Calculated properties

Task: estimate the HSE result for Cs2VI3F (space group Immm) (+3% uniaxial deformation along [010], cell otherwise fixed).
Answer: lowest Γ-point phonon frequency excluding acoustic modes (imaginary reported as negative) -41.86 cm^-1

Task: estimate the GGA-PBEsol result for In3GaSb2As6 (space group P3m1).
Answer: lowest Γ-point phonon frequency excluding acoustic modes (imaginary reported as negative) 29.79 cm^-1

Q: What does PET-OMAD-S (machine-learned potential) give for Nb2H (space group C2/m)?
A: The lowest Γ-point phonon frequency excluding acoustic modes (imaginary reported as negative) is 124.7 cm^-1.

Q: What does GGA-PBEsol give for ordered NbAs0.25P0.75 (space group C2) ((001) plane strained biaxially by +1.5%, remaining dimensions unchanged)?
A: The lowest Γ-point phonon frequency excluding acoustic modes (imaginary reported as negative) is 143.3 cm^-1.

Q: What does GGA-PBEsol give for Mg4Al3GaAs4O4 (space group P1)?
A: The lowest Γ-point phonon frequency excluding acoustic modes (imaginary reported as negative) is 70.28 cm^-1.

Task: estimate the r²SCAN result for InAl2P3 (space group P3m1) (under 1 GPa).
Answer: lowest Γ-point phonon frequency excluding acoustic modes (imaginary reported as negative) 68.20 cm^-1, mean κ_lat (T = 300 K) 37.23 W/m·K, basal-plane (⊥ c) lattice thermal conductivity at room temperature 45.37 W/m·K, c-axis lattice thermal conductivity at room temperature 20.96 W/m·K and isotropic average of the lattice thermal conductivity tensor at room temperature in the absence of isotopic disorder 37.32 W/m·K

Task: estimate the GGA-PBEsol result for Zr2Cd (space group P63/mmc) (remark: doubtful).
Answer: lowest Γ-point phonon frequency excluding acoustic modes (imaginary reported as negative) 40.33 cm^-1

Task: estimate the GGA-PBEsol result for Zr3AuAl3Si2 (space group P-62m).
Answer: lowest Γ-point phonon frequency excluding acoustic modes (imaginary reported as negative) 91.31 cm^-1

Q: What does r²SCAN give for Pd3PtPb4 (space group Pm)?
A: The lowest Γ-point phonon frequency excluding acoustic modes (imaginary reported as negative) is 41.63 cm^-1.

Q: What does GGA-PBEsol give for GaSiO3 (space group P-31m) (shear strain of +2.25% between the [0001] and [11-20] directions)?
A: The lowest Γ-point phonon frequency excluding acoustic modes (imaginary reported as negative) is 182.1 cm^-1, the mean electronic dielectric constant ε∞ is 3.556 and the polarization-averaged long-wavelength refractive index is 1.886.

Task: estimate the PET-OMAD-S (machine-learned potential) result for KCu3SSe (space group P3m1).
Answer: lowest Γ-point phonon frequency excluding acoustic modes (imaginary reported as negative) 58.98 cm^-1

Q: What does HSE give for InGaPBi (space group P3m1)?
A: The lowest Γ-point phonon frequency excluding acoustic modes (imaginary reported as negative) is 39.98 cm^-1.

Q: What does r²SCAN give for B4PAsSb2 (space group Pmm2) (at 6 GPa)?
A: The lowest Γ-point phonon frequency excluding acoustic modes (imaginary reported as negative) is 114.2 cm^-1.

Task: estimate the r²SCAN result for La3LuLi4O4 (space group I4mm) (same cell size and shape as La3LuAg4O4).
Answer: lowest Γ-point phonon frequency excluding acoustic modes (imaginary reported as negative) -48.72 cm^-1

Task: estimate the HSEsol result for Li4RaSb2 (space group R-3m) (ε_biax = +1% in the (0001) plane).
Answer: lowest Γ-point phonon frequency excluding acoustic modes (imaginary reported as negative) 60.69 cm^-1

Q: What does HSE give for orthorhombic NiGe (space group Pnma) (+1.6% biaxial strain in the (010) plane, other dimensions held)?
A: The lowest Γ-point phonon frequency excluding acoustic modes (imaginary reported as negative) is 105.3 cm^-1.

Q: What does r²SCAN give for anticotunnite lithium sulphide (ε_biax = -1.5% in the (100) plane)?
A: The lowest Γ-point phonon frequency excluding acoustic modes (imaginary reported as negative) is 95.71 cm^-1, the mean electronic dielectric constant ε∞ is 4.117 and the polarization-averaged long-wavelength refractive index is 2.029.

Q: What does GGA-PBEsol give for Sr2YAlAg2Se6 (space group Cm)?
A: The lowest Γ-point phonon frequency excluding acoustic modes (imaginary reported as negative) is 24.63 cm^-1.

Task: estimate the HSE result for Mo2IrSi3 (space group P4/mmm).
Answer: lowest Γ-point phonon frequency excluding acoustic modes (imaginary reported as negative) 36.17 cm^-1

Task: estimate the GGA-PBEsol result for In2Ga2N3As (space group Pmm2) (ε_biax = +3.6% in the (010) plane).
Answer: lowest Γ-point phonon frequency excluding acoustic modes (imaginary reported as negative) 58.36 cm^-1

Task: estimate the r²SCAN result for Fe4Pt5 (space group I4/mmm).
Answer: lowest Γ-point phonon frequency excluding acoustic modes (imaginary reported as negative) 47.53 cm^-1

Task: estimate the MACE-MPA-0 (machine-learned potential) result for TiCu2Pt2 (space group I4/mmm).
Answer: lowest Γ-point phonon frequency excluding acoustic modes (imaginary reported as negative) 91.82 cm^-1

Task: estimate the r²SCAN result for Sc2Ni2Ga (space group Immm).
Answer: lowest Γ-point phonon frequency excluding acoustic modes (imaginary reported as negative) 114.4 cm^-1

Q: What does GGA-PBEsol give for Al2BPAs2 (space group P3m1) (under 6 GPa)?
A: The lowest Γ-point phonon frequency excluding acoustic modes (imaginary reported as negative) is 49.80 cm^-1, the mean κ_lat (T = 300 K) is 16.81 W/m·K, the basal-plane (⊥ c) lattice thermal conductivity at room temperature is 18.82 W/m·K, the c-axis lattice thermal conductivity at room temperature is 12.77 W/m·K and the isotropic average of the lattice thermal conductivity tensor at room temperature in the absence of isotopic disorder is 16.85 W/m·K.

Q: What does r²SCAN give for BeZn4S3Se2 (space group R3m)?
A: The lowest Γ-point phonon frequency excluding acoustic modes (imaginary reported as negative) is 44.53 cm^-1, the mean electronic dielectric constant ε∞ is 5.684, the polarization-averaged long-wavelength refractive index is 2.384 and the optical anisotropy Δn (ne − no) is 0.015.

Task: estimate the rVV10 result for In4Se3S (space group R3m) (-1% biaxial strain in the (0001) plane).
Answer: lowest Γ-point phonon frequency excluding acoustic modes (imaginary reported as negative) 19.31 cm^-1

Task: estimate the GGA-PBEsol result for K2Li4LaAcAs4 (space group C2/m).
Answer: lowest Γ-point phonon frequency excluding acoustic modes (imaginary reported as negative) 67.03 cm^-1

Experimentally, unstrained Si (cubic, Fd-3m) has a thermal conductivity of 149 W/(m K) (single crystal). Experimentally, unstrained Si (diamond, Fd-3m) has a thermal conductivity of 150 W/(m K). Experimentally, unstrained Si (fcc, Fd-3m) has a thermal conductivity of 148 W/(m K) (298 K).
Q: What does GGA-PBEsol give for hexagonal diamond silicon (space group P63/mmc) (ε_biax = -1.5% in the (0001) plane)?
A: The lowest Γ-point phonon frequency excluding acoustic modes (imaginary reported as negative) is 92.92 cm^-1, the mean κ_lat (T = 300 K) is 99.78 W/m·K, the basal-plane (⊥ c) lattice thermal conductivity at room temperature is 103.1 W/m·K, the c-axis lattice thermal conductivity at room temperature is 93.19 W/m·K and the isotropic average of the lattice thermal conductivity tensor at room temperature in the absence of isotopic disorder is 105.2 W/m·K.

Task: estimate the GGA-PBEsol result for La2InSn3Al4 (space group Amm2) (on the lattice of La2InGa3Al4).
Answer: lowest Γ-point phonon frequency excluding acoustic modes (imaginary reported as negative) -27.20 cm^-1

Task: estimate the HSE result for La4Mg3Ga (space group R-3m) (under 1 GPa).
Answer: lowest Γ-point phonon frequency excluding acoustic modes (imaginary reported as negative) 66.14 cm^-1

Q: What does GGA-PBEsol give for ZrTaTi2Si4 (space group Pm)?
A: The lowest Γ-point phonon frequency excluding acoustic modes (imaginary reported as negative) is 127.0 cm^-1, the e-ph coupling constant is 0.367 and the average distance an electron travels between collisions at room temperature is 6.062 nm.

Q: What does MACE-MPA-0 (machine-learned potential) give for In3YSb2Se6 (space group Cm)?
A: The lowest Γ-point phonon frequency excluding acoustic modes (imaginary reported as negative) is 36.40 cm^-1.